DFT results

Formula  Symmetry  System  Method  Result  measured
rhombohedral scandium(III) selenide  No. 166  -  DFT (r2SCAN)  magnetic moment 0.0 μ_B/atom  -
triclinic C22H3  No. 2  without spin polarization  r2SCAN+rVV10  formation energy from the elements 0.0 eV per atom  -
trigonal LuSc3Mo4C8  No. 164  -  anisotropic Eliashberg theory in r2SCAN  Tc within anisotropic Migdal-Eliashberg theory at the r2SCAN level 42.4 K  -
Si2Te3  C2/c  -  hybrid DFT (HSE06)  formation energy from the elements -0.1 eV per atom  Si2Te3 (P-31c): formation enthalpy = -18.6 kcal/mol (298 K)
GaCr2Te4  Fd-3m  (111) surface  DFT (r2SCAN)  surface energy γ 0.4 J m⁻²  -
tetragonal molybdenum monocarbide  No. 109  spin-orbit: if heavy  DFT (r2SCAN)  lowest principal value of ρe-ph at 300 K from r2SCAN with any correction for spin-orbit interaction 18.81 uOhm cm; r2SCAN electrical resistivity anisotropy ratio (max/min, including any SOC correction) 2.37; Ziman resistivity ρe-ph at T = 77 K (r²SCAN plus SOC correction, if any) 0.98 uOhm cm; phonon-limited TCR at 300 K (r2SCAN, including any SOC correction) 0.525 % per K; Drude relaxation time at 300 K (r2SCAN, with any spin-orbit correction) 45.8 fs; bare plasma frequency from the r2SCAN functional, after any correction for spin-orbit effects 2.14 eV  -
tetragonal HgZnSnTe4  No. 113  -  r2SCAN+rVV10  volume per atom 33 Å^3/atom  -
orthorhombic InPb4Bi  No. 38  -  DFT (r2SCAN)  volume per atom 31 Å^3/atom  -